Computed values

r2SCAN run on orthorhombic LiCaH3 (Pnma) finished: E_form = -0.57 eV per atom